We ran HSE06 on potassium replacing zinc in wurtzite zinc monoxide (charge 0, spin 1/2, about Cs symmetry, nucleus: Zn with 4 O at 1.95 to 1.98 Å, 4.67 Å from the atom with the most spin, mean of 2 alike) (remark: the sign means little, as η is near 1) and found that its zinc-67 nuclear quadrupole coupling constant (NQCC) is -5.27 MHz and its ηQ is 0.98.

We ran r2SCAN on HSE06 geometries on the complex formed by hafnium replacing gallium and zinc replacing gallium in beta-gallia in #12 (charge +1, spin 1/2, on the Ga site with 4 O at a mean 1.84 Å and the Ga site with 6 O at a mean 2.00 Å, about C1 symmetry, nucleus: Zn with 4 O at 1.90 to 1.98 Å, part of the defect, 1.98 Å from the atom with the most spin) and found that its zinc-67 nuclear quadrupole coupling constant (NQCC) is 20.3 MHz and its Voronoi atomic spin population ρ is 0.009 electrons.

When Zn on Al's site next to a vacancy of O in α-Al2O3 in R-3c (charge +2, spin 1/2, about C1 symmetry, nucleus: Zn with 5 O at 1.90 to 2.01 Å, part of the defect, 2.0 Å from the atom with the most spin) is calculated with DD-PBE0 on HSE06 geometries, the zinc-67 nuclear quadrupole coupling constant (NQCC) is 6.94 MHz and the Voronoi atomic spin population ρ is 0.115 electrons.

When Ca on Al's site next to Zn on Al's site in wurtzite AlN in P63mc (charge +1, spin 3/2, about Cs symmetry, nucleus: Zn with 4 N at 1.97 to 2.07 Å, part of the defect, 3.96 Å from the atom with the most spin) is calculated with DD-PBE0 on HSE06 geometries (remark: a state with opposed spins is lower; the ground state is unsure), the zinc-67 nuclear quadrupole coupling constant (NQCC) is 31.8 MHz and the Voronoi atomic spin population ρ is 0.038 electrons.

We ran HSE06 on the complex formed by hafnium replacing indium and lithium replacing zinc in InGaZnO4 (indium gallium zinc oxide) in #10 (Ga and Zn ordered in rows, charge +1, spin 1/2, on the In site with 6 O at a mean 2.19 Å, about C1 symmetry, nucleus: Zn with 4 O at 1.93 to 1.98 Å, 2.52 Å from the atom with the most spin) and found that its zinc-67 nuclear quadrupole coupling constant (NQCC) is -6.78 MHz, its ηQ is 0.48, its Voronoi atomic spin population ρ is 0.007 electrons, its l = 0 projected spin population in the atom's PAW sphere is -0.004 electrons, its net p-electron spin within the atom's projector augmented-wave sphere is -0.005 electrons and its atomic d spin population ρd (PAW sphere) is 0.018 electrons.

We ran PBEsol on HSE06 geometries on zinc replacing yttrium in bixbyite yttrium(III) oxide (charge +1, spin 1, on the Y site with 6 O at a mean 2.28 Å, about C2 symmetry, nucleus: Zn with 4 O at 2.00 to 2.17 Å, part of the defect, 2.8 Å from the atom with the most spin) (remark: a lower, rearranged state exists) and found that its zinc-67 nuclear quadrupole coupling constant (NQCC) is -9.39 MHz and its Voronoi atomic spin population ρ is 0.009 electrons.